Calculated properties

1. amorphous SiO2 with a surface OH density of 4.1 nm⁻², band of the antisymmetric deformation of CH3 bonded to C (mixed with the scissor of CH2 bonded to C and N; antisymmetric deformation of CH3 bonded to N; 6 modes per cell) at the reacting site after the step O-H* + Hf(NEtMe)4 → O-Hf(NEtMe)3* + HNEtMe, 1.5 nm² supercell: r2SCAN+rVV10 (remark: not checked against measurements; one small patch, and a learned potential made the glass; the product may have lower forms) IR intensity per cell with the field normal to the surface 19 km/mol
2. silicon (001) (clean, 2x1 reconstruction), band of the wag of GeH2 bonded to Ge and Si (one mode per cell) at the reacting site after the step Ge2H6(g) → Ge2H5* + H* (at neighbouring atoms of two dimers in one row (bare Si and bare Si)), 2.4 nm² supercell: r2SCAN+rVV10 (remark: not checked against measurements; this method's intensities are noisy on Si and Ge, and weak ones by twofold or more; the product may have lower forms) IR intensity per cell with the field normal to the surface 35 km/mol
3. H-covered 4H-SiC(000-1) with bilayer steps, band of the Si-H stretch of SiH bonded to three C (2 modes per cell) at the reacting site before the step H* + H* → H2(g) (at two neighbouring atoms of a step's edge (Si-H and Si-H); with very narrow terraces), 2.6 nm² cell: DFT-PBEsol (remark: not checked against measurements; rough, from few k-points) IIR per cell (in-plane, x + y) 500 km/mol
4. β-Si3N4(0001) with 6.0 NH2/nm² and 6.0 NH/nm², band of the umbrella of CH3 bonded to N (mixed with the antisymmetric deformation of CH3 bonded to N; 4 modes per cell) at the reacting site after the step N-H* + SiMe2(NMe2)2 → N-SiMe(NMe2)2* + CH4, 1.5 nm² supercell: rev-vdW-DF2 (remark: not checked against measurements; the product may have lower forms) IR intensity per cell with the field normal to the surface 2.4 km/mol
5. Ru(0001) (clean), band of the torsion of CH3 bonded to N (mixed with the skeletal bend at N bonded to two C, Hf and Ru; rock of CH3 bonded to N; the higher in wavenumber of 2 such; one mode per cell) at the reacting site after the step Hf(NMe2)4 → Hf(NMe2)3* + NMe2*, 1.0 nm² supercell: DFT-PBEsol (remark: not checked against measurements; the product may have lower forms) IR intensity per cell with the field normal to the surface 0.6 km/mol
6. Cu(111) (clean), band of the symmetric C-H stretch of CH2 bonded to C and S (one mode per cell) at the reacting site after the step EtSH → SEt* + H* (EtSH dissociates at a bond to H), 0.9 nm² supercell: rev-vdW-DF2 (remark: not checked against measurements; the product may have lower forms) IR intensity per cell with the field normal to the surface 0.2 km/mol
7. hydroxyl-terminated α-Al2O3(0001) (15.3 μ-OH/nm²), band of the O-H stretch of OH bonded to two Al (the lower in wavenumber of 2 such; 2 modes per cell) at the reacting site before the step O-H* + HfCl4 → O-HfCl3* + HCl, 1.4 nm² supercell: DFT-PBEsol (remark: not checked against measurements) IR intensity per cell with the field normal to the surface 14 km/mol
8. (-111) facet of monoclinic HfO2 hydroxylated to 2.3 terminal and 2.3 bridging OH sites per nm², band of the S-C stretch of CH2 bonded to C and S (mixed with the rock of CH3 bonded to C; skeletal bend at Hf bonded to six O and S; one mode per cell) at the reacting site after the step OH* + EtSH → SEt* + H2O, 1.3 nm² supercell: rev-vdW-DF2 (remark: not checked against measurements; the product may have lower forms) IR intensity per cell with the field normal to the surface 0.0 km/mol